DFT-r2SCAN predicts that ScIr2O6 [#162] has a Bader volume averaged over Sc sites of 8.7 Å³, a Bader volume averaged over Ir sites of 11.6 Å³ and a Bader volume averaged over O sites of 11.7 Å³.
r2SCAN+U+rVV10 shifted to the HSE06 gap gives KTiI3 [#1] a refractive index in the long-wavelength limit of 1.96, a high-frequency dielectric constant of 3.86, a RI at 589 nm of 2.03, a birefringence in the long-wavelength limit of 0.045, a Δn(589 nm) of 0.056 and an optical absorption edge at 1 μm⁻¹ (direct transitions only) of 3.51 eV.
r2SCAN+rVV10 gives CrS6F2 [#12] a mdh* of 4.4 m₀, a valence band effective density of states Nv at 300 K of 2.3e+20 cm⁻³ and a spacing between the uppermost valence band and the next one of like spin of 0.55 eV.
DFT-r2SCAN predicts that Hf3Ni3Sb4 [#220] has a Bader volume averaged over Hf sites of 14.7 Å³, a Bader volume averaged over Ni sites of 14.8 Å³ and a Bader volume averaged over Sb sites of 24.1 Å³.